PBEsol gives the (110) surface of SrSn2Te3 (Pmc21) (12.1 Å film) an electron affinity of 3.51 eV.

r²SCAN predicts that S on the Br site in a sheet of Sr₂SeBr₂ (substitution level 1/14) (remark: doubtful) has an electron affinity of 6.08 eV.

PBEsol gives Ti on the Hf site in a sheet of hafnium disulfide (HfS₂) (25% Ti doping) an electron affinity of 5.55 eV.

HSE12s predicts that SrLi₂Na₂P₂ (112̄0) (R3̄m, rhombohedral) (6.6 Å thick film) has an electron affinity of 2.58 eV.

PBEsol predicts that HgCd₄SeTe₄ (100) (Imm2, orthorhombic) (6.8 Å thick film) has an electron affinity of 3.94 eV.

HSE06 gives the (11-20) surface of CsSrBiBr6 (P312) (3.8 Å film) an electron affinity of 3.65 eV.

PBEsol gives the (010) surface of Ge2STe (P21/m) (6.0 Å film) an electron affinity of 4.24 eV.

HSE06 predicts that GaCuSTe (010) (Cc, monoclinic) (4.0 Å thick film) has an electron affinity of 3.16 eV.

HSE06 gives the (110) surface of NdN (Fm-3m) (3.5 Å film) (remark: doubtful) an electron affinity of 1.31 eV.

HSEsol predicts that Cu₂SiSeTe₂ (010) (Cmc2₁, orthorhombic) (3.5 Å thick film) has an electron affinity of 3.54 eV.

r²SCAN predicts that rock-salt tin telluride (112̄0) (8.9 Å thick film) has an electron affinity of 3.93 eV. Experiment gives SnTe (cubic, Fm-3m) an electron affinity of 4.5 eV (298 K).

PBEsol predicts that Cu₂CaSrAs₂ (112̄0) (P3̄m1, trigonal) (8.3 Å thick film) has an electron affinity of 3.06 eV.

HSE06 gives ordered Sn₀.₅Ge₀.₅ (0001) (P6₃/mmc, hexagonal) (7.1 Å slab, dangling bonds saturated with H) an electron affinity of 4.20 eV.

r²SCAN predicts that Ag₂SrGeS₄ (001) (I222, orthorhombic) (3.8 Å thick film) has an electron affinity of 3.48 eV.

r²SCAN+rVV10 gives Cd₂OTe (110) (I4̄2d, tetragonal) (8.2 Å thick film) an electron affinity of 4.51 eV.

r²SCAN+rVV10 predicts that a (010) slab of lead titanate (PbTiO₃) (C2/m, monoclinic) (3.8 Å thick film) has an electron affinity of 2.49 eV.